* gas-phase dissociative electron attachment e⁻ + GaCl(NMe3) → Ga(NMe3) + Cl⁻: ωB97M-V//ωB97X-D3(BJ) (remark: not checked against measurements) thermochemical threshold energy at 0 K 1.29 eV
* amorphous Si3N4 with 4.3×10¹⁴ cm⁻² NH2 and 4.3×10¹⁴ cm⁻² NH, reaction N-H* + Ru(EtCp)(NC4H4) → N-Ru(EtCp)* + pyrrole (Ru(EtCp)(NC4H4) = (ethylcyclopentadienyl)(pyrrolyl)ruthenium) at a full inhibitor layer of acetylacetone (enol) (bound by Hacac + NH2* → C5H7O2* + NH3; 3.4 per nm²), less one molecule per cell,, A = 1.16 nm², P = 10 Pa: transition-state theory on ωB97M-V//r2SCAN+rVV10 (remark: not checked against measurements; its edge-sharing tetrahedra may be unusually reactive; one patch of a glass that a learned potential made; the slab has a lower form; with estimated vibrations) Arrhenius activation energy of the reaction from the adsorbed state (250 °C) 2.74 eV, log10 of the rate constant of the reaction from the adsorbed state in s⁻¹ (250 °C) -14.1, log10 of the reverse rate constant in s⁻¹ (250 °C) 8.8, Arrhenius activation energy of desorption of the gaseous product (250 °C) 0.71 eV, log10 of the rate constant of desorption of the gaseous product in s⁻¹ (250 °C) 11.8, log10 of the reaction probability per collision (250 °C) -23.5
* β-gallium oxide (No. 12), substitutional Si on the Ga site paired with a missing Ga atom, at the energy minimum of the migration path: r2SCAN meta-GGA (remark: depends on the cell's size; a rival form or path lies close; not checked against measurements) lowest principal value of the elastic dipole (positive if it expands the crystal) (charge -2, Fermi level at the valence band top) -20.9 eV, middle principal value of the elastic dipole (positive if it expands the crystal) (charge -2, Fermi level at the valence band top) -0.7 eV, highest principal value of the elastic dipole (positive if it expands the crystal) (charge -2, Fermi level at the valence band top) 2.6 eV
* gas-phase reaction RuCl2(CO)3 → RuCl(CO)3 + Cl: a collision-limit estimate on PBE0-D3(BJ) with Lindemann falloff (remark: not checked against measurements) log10 of an upper bound on the rate constant in s⁻¹ (300 °C, in 100 Pa of N2) -9.5
* bare amorphous InGaZnO4, etch step CH2F2(g) → CH2F (on 1 O) + F (on 2 Zn) (CH2F2 breaking its C-F bond), 1.16 nm² cell: r2SCAN+rVV10 (remark: not checked against measurements; one patch of a glass that a learned potential made) adsorption energy before reaction (negative if bound) -0.88 eV, reaction energy (from the separated reactants to the product) -1.75 eV
* gas-phase ion-pair formation e⁻ + Zn(OH)(iPr-amd) → Zn(OH)⁻ + iPr-amd⁺ (rearranged) + e⁻, iPr-amd: N,N'-diisopropylacetamidinato: PBE0-D3(BJ)//ωB97X-D3(BJ) (remark: not checked against measurements) thermochemical threshold energy at 0 K 7.71 eV
* NiCp2 adsorbed on α-cristobalite SiO2(101) with 2.4 OSiMe3 and 2.4 OH per nm², coverage 0.61 per nm², reacted: NiC11H13 (with CH3 from the surface, on Si), 2 Ni-C bonds opened: ωB97M-V//r2SCAN+rVV10 (remark: not checked against measurements; one of several forms of this termination; other products may be lower) reactive adsorption energy from the gas (negative if exothermic) -0.23 eV
* gas-phase dissociative electron attachment e⁻ + As(iPr)Cl2 → AsCl2⁻ + iPr: PBE0-D3(BJ)//ωB97X-D3(BJ) (remark: not checked against measurements; a ground state's spin is unsure) thermochemical threshold energy at 0 K 0.75 eV
* dimerized Ge(100)-(2×1) with one terminal Ge-H bond per dimer atom, etch step (*Ge)2(*GeH)GeH + HF(g) + HF(g) → (*Ge)2(*GeH)GeF + HF(g) + H2(g) (HF replacing H, with a second HF as the proton's relay), computational cell spanning 1.28 nm² in the surface plane: rev-vdW-DF2//r2SCAN+rVV10 (remark: not checked against measurements) co-adsorption energy of both molecules before reaction (negative if bound) -0.54 eV, reaction energy (from the separated reactants to the separated products) -0.40 eV, reaction energy (from the separated reactants to the adsorbed products, before desorption) -0.97 eV, desorption energy of both gaseous products 0.57 eV
* amorphous Ga-Zn oxide (Ga:Zn = 2:1), O vacancy holding one H (charge 0; as H on metal; the missing O was bonded to 2 Ga and 2 Zn; nearest metals Zn at 1.7 Å, Ga at 2.1 Å, Zn at 2.4 Å, Ga at 2.5 Å and Ga at 3.5 Å): HSE06 hybrid DFT (remark: not checked against measurements; a learned potential made the glass) energy relative to the mean of the two neighbouring charge states (positive if this form is never stable) 1.07 eV
* Si₂O≡Si• centre near the interface of SiO2 on Si0.75Ge0.25(001) pseudomorphically strained to Si, 0.7 Å into the Si0.75Ge0.25 from interface 2, total charge 0, reaction: Si-H + H′2 → Si-H′ + HH′: HSE06 hybrid DFT (remark: one path at one site in one model; this method missed its lab check) forward barrier 1.45 eV
* SiBr2Cl2 adsorbed on the Si-terminated C54 TiSi2(111) surface: r2SCAN+rVV10//rev-vdW-DF2 (remark: the same calculation in rev-vdW-DF2 missed its lab check on binding energies) harmonic free energy of adsorption at 10 Pa (200 °C) 0.85 eV, harmonic free energy of adsorption at 10 Pa (300 °C) 1.11 eV, harmonic free energy of adsorption at 10 Pa (400 °C) 1.36 eV
* gaseous ZnMe2(PH3), name: dimethyl(phosphine)zinc: ωB97X-D3(BJ) zero-point energy 2.625 eV
* the reaction SiFN(CH3)2* → N(CH3)2* + SiF* on Si-terminated tetragonal MoSi2(112): RPBE//rev-vdW-DF2 (remark: the surface itself rearranges) activation barrier from the adsorbed reactant 0.01 eV
* the gas-phase dissociative ionization e⁻ + Ta(SH) → Ta + SH⁺ + 2 e⁻: ωB97M-V//ωB97X-D3(BJ) (remark: not checked against measurements; a ground state's spin is unsure; an atom's spin-orbit lowering may be too small) thermochemical threshold energy at 0 K 13.58 eV
* single gas-phase pair of neutral Mg and Al atoms, most stable electronic state found, plus sign indicates excess positive charge on the Al side: scalar-relativistic r2SCAN dipole moment (1.4 Å apart) -1.00 D, dipole moment (1.5 Å apart) -1.14 D, dipole moment (1.6 Å apart) -1.30 D, dipole moment (1.8 Å apart) -1.63 D, dipole moment (2 Å apart) -1.93 D, dipole moment (2.2 Å apart) -1.28 D
* cyclo[CH(CH2CH3)CH2CH2CH2CH2CH2] surface species on molybdenum (321): rev-vdW-DF2 zero-point energy change on adsorption -0.04 eV, net Bader charge on the adsorbate -0.12 e, work function change on adsorption (one adsorbate per 1.11 nm²) -0.80 eV, highest harmonic wavenumber of the adsorbate 3014 cm-1
* Y6Pt13Al4 (No. 229), geometry optimized at the r²SCAN level: PBEsol + Boltzmann transport with a constant mean free path (remark: not checked against measurements) transverse orbital magnetoresistance Δρ/ρ (averaged over three axes, with field times mean free path at 100 T nm) 3.0 %, transverse orbital magnetoresistance Δρ/ρ (averaged over three axes, with field times mean free path at 1000 T nm) 58 %, longitudinal orbital magnetoresistance Δρ/ρ (averaged over three axes, with field times mean free path at 100 T nm) 1.7 %, longitudinal orbital magnetoresistance Δρ/ρ (averaged over three axes, with field times mean free path at 1000 T nm) 31 %
* bare W(110), Hf atom (bonded to 4 Br, and to W of the surface) of intact adsorbed HfBr4, coverage 0.88 per nm²: PBEsol ΔSCF on r2SCAN+rVV10 geometries (remark: not checked against measurements; at best metastable, as a reacted form is lower; less sure for a transition metal in a compound) core-level Hf 4f7/2 binding-energy shift (relative to Hf bonded to 4 Br in gaseous HfBr4, after adding the adsorbate-free surface's work function) -3.40 eV
* interstitial H near the interfaces of HfO2 over SiO2 on Si(110), 1.7 Å into the amorphous HfO2 from interface 3, the second interface of SiO2 with HfO2, bonded to 1 O at charge +1, bonded to 2 Hf at charge -1: HSE06 hybrid DFT (remark: one site in one model; one charge is only metastable; this method missed its lab check) transition level above valence band of Si (+1/0) 3.58 eV, transition level below conduction band of Si (+1/0) -2.46 eV, transition level above valence band of amorphous HfO2 (+1/0) 6.22 eV, transition level below conduction band of amorphous HfO2 (+1/0) -0.67 eV, transition level above valence band of amorphous SiO2 (+1/0) 6.83 eV, transition level below conduction band of amorphous SiO2 (+1/0) 0.65 eV
* Mg2Tl (No. 189), geometry optimized at the r²SCAN level: HSE06 hybrid DFT ballistic conductance per area (across the (0001) plane) 0.550 ×10¹⁵ S/m², ballistic conductance per area (across the (10-10) plane) 0.380 ×10¹⁵ S/m², ballistic conductance per area (across the (11-20) plane) 0.374 ×10¹⁵ S/m², ballistic conductance per area (across the (10-11) plane) 0.545 ×10¹⁵ S/m²
* Si–N bond cleavage in SiF3-N(SiH3)2 (silicon nitride cluster model) via acid hydrolysis with aqueous H3O⁺, 1 M etchant, 3 more waters treated explicitly, associative channel: ωB97M-V/SMD//B3LYP-D4 (remark: this method missed its lab check; the change with temperature is unreliable; ωB97M-V's Si-N barriers are far below those from measured etch rates) Gibbs energy barrier at 80 °C (largest rise from the reactants or any minimum reached first) 83.7 kJ/mol, log10 of the Eyring rate per bond in s⁻¹ (80 °C, 1 mol/L of etchant) 0.5, Gibbs energy barrier at 160 °C (largest rise from the reactants or any minimum reached first) 102.5 kJ/mol, log10 of the Eyring rate per bond in s⁻¹ (160 °C, 1 mol/L of etchant) 0.6
* Al–N bond-breaking reaction of the AlN model cluster Al(OH)2(H2O)-NHAl(OH)2(H2O) with HO2⁻ (O–O bond retained) in water, 3 extra explicit H2O, [etchant] = 1 M, incoming ligand coordinates to the metal first: ωB97M-V/SMD//B3LYP-D4 (remark: this method missed its lab check; the metal has fewer neighbors than in many solids, so may react far more easily than its film; the metal may hold too few waters; ωB97M-V's barriers on metals are below measured ones; forms with a further bridge, which can be much lower, were left out) gas-phase electronic part of the Gibbs energy barrier at 25 °C 59.3 kJ/mol, continuum solvation part of the Gibbs energy barrier at 25 °C 9.2 kJ/mol, zero-point part of the Gibbs energy barrier at 25 °C -6.4 kJ/mol, thermal enthalpy part of the Gibbs energy barrier at 25 °C -1.8 kJ/mol, entropic (-TΔS) part of the Gibbs energy barrier at 25 °C 5.0 kJ/mol
* amorphous oxide with a metal composition of In:Ga:Zn = 1:1:4, Zn atom (bonded to 4 O at 1.88 to 2.08 Å) (the 3rd highest in coupling of 3 such), quenched, defect-free, sample ID 2: LAK on r2SCAN geometries (remark: such values missed their lab check; a learned potential made the glass) quadrupole coupling C_Q of ⁶⁷Zn -23.5 MHz